Calculated properties

[LAK on r2SCAN geometries] low-density amorphous structure of InGaZnO4 at 5.53 grams per cubic centimetre, O atom (bonded to 1 In, 1 Ga and 1 Zn; 3.21 Å from the defect) at interstitial H (charge +1; as a hydroxyl; nearest metals Ga at 2.4 Å, In at 2.7 Å, Ga at 2.8 Å, Zn at 2.9 Å and In at 3.5 Å) (remark: such values missed their lab check; a learned potential made the glass): ¹⁷O QCC (C_Q) = 4.14 MHz